DFT results

Within GGA-PBE, La4Y2O9 [C2/m] (+3% biaxial strain in the (001) plane) is found to have a maximum distance from La to its first-shell neighbors of 2.805 Å and a strain component in the direction normal to (001) of -3.914 %.